Calculated properties

When LaAl (space group Pm-3m) (on the lattice of YAl) is calculated with GAM, the average DOS within approximately ±0.2 eV of the Fermi level is 0.453 states/eV per atom and the average electron speed at the Fermi level is 3.988 10⁵ m/s.

When YTi2N3 (space group I4/mmm) (at 4.5 GPa) is calculated with r2SCAN, the unit-cell parameter a is 3.170 angstrom, the c is 13.21 angstrom, the density ρ is 5.672 g/cm³, the mean distance to the closest neighbouring atom is 2.078 angstrom, the minimum first-shell distance around Y is 2.242 angstrom and the distance from Y to its farthest first-shell neighbor is 2.330 angstrom.

When Mo1 N2 Ti2 V1 (space group Imm2, #44) is calculated with LDA, the average DOS within approximately ±0.2 eV of the Fermi level is 0.735 states/eV per atom.

We ran GFN1-xTB (tight binding) on ordered Ga<sub>0.75</sub>Al<sub>0.25</sub>Sb<sub>0.25</sub>As<sub>0.75</sub> (space group Pmm2, #25) and found that its VRH shear modulus G is 22.05 GPa, its VRH-averaged elastic modulus E is 58.82 GPa, its ν<sub>VRH</sub> is 0.334, its estimated Vickers hardness (empirical correlation) is 3.330 GPa, its v<sub>L</sub> (polycrystal) is 4.233 km/s and its polycrystalline shear wave velocity is 2.115 km/s.

When In2 S1 Te2 (space group Imm2, #44) is calculated with PET-OMAD-S (machine-learned potential), the formation energy per atom is -0.34 eV/atom.

We ran LDA on ordered AlP<sub>0.25</sub>As<sub>0.75</sub> (space group I-42m, #121) and found that its hole effective mass (harmonic mean over directions) is 0.258 mₑ, its VRH shear modulus G is 42.71 GPa, its VRH-averaged elastic modulus E is 108.6 GPa, its elastic stiffness coefficient c<sub>11</sub> is 117.6 GPa and its elastic stiffness coefficient c<sub>12</sub> is 59.83 GPa.

When ordered Cd<sub>0.5</sub>Hg<sub>0.25</sub>Zn<sub>0.25</sub>Se<sub>0.75</sub>S<sub>0.25</sub> (space group Pmm2, #25) ((001) in-plane biaxial strain of -1.2%) is calculated with PBEsol (remark: doubtful: the gap is so narrow that the bands may be crossed or inverted), the calculated band gap E<sub>g</sub> is 0.13 eV.

When As1 Br2 I1 Sr3 (space group P4/mmm, #123) is calculated with MS-B86bl, the mean atomic volume is 38.4 Å^3/atom.

We ran HISS on Ag2 Ba1 O4 Sn1 (space group I222, #23) and found that its lowest q = 0 optical phonon frequency ν<sub>opt</sub> (minus sign if imaginary) is 44.95 cm^-1.

We ran r2SCAN on ordered Hg<sub>0.25</sub>Mg<sub>0.75</sub>S<sub>0.25</sub>Te<sub>0.75</sub> (space group Amm2, #38) (remark: without LO-TO splitting) and found that its highest optical phonon frequency at Γ is 322 cm^-1.

We ran r²SCAN+D3(BJ) on As6 Si1 Sn5 (space group Cm, #8) and found that its formation energy per atom is -0.06 eV/atom.

When Cd1 Pb3 Se4 (space group C2/m, #12) ((010) in-plane biaxial strain of -1.5%) is calculated with PBEsol (remark: without LO-TO splitting), the highest optical phonon frequency at Γ is 154 cm^-1.